Task: estimate the DFT (r2SCAN) result for an O atom (bonded to 2 In and 1 Ga; 2.72 Å from the defect) at interstitial H (charge -1; as a hydroxyl; nearest metals Ga at 2.5 Å, Ga at 2.5 Å, Ga at 2.8 Å, Ga at 2.9 Å and In at 3.0 Å) in amorphous InGaZnO4 (remark: such values missed their lab check; a learned potential made the glass; metals trap two of the electrons, and in HSE06 such forms are almost never as stable as charge +1; includes a lasting rearrangement of the glass).
Answer: quadrupole coupling C_Q of ¹⁷O 5.75 MHz and field-gradient asymmetry η 0.13